Calculated properties

At the DFT-PBEsol level, CdZnS2 (P-4m2) (on the lattice of CdZnSe2) shows a bulk modulus of 35 GPa.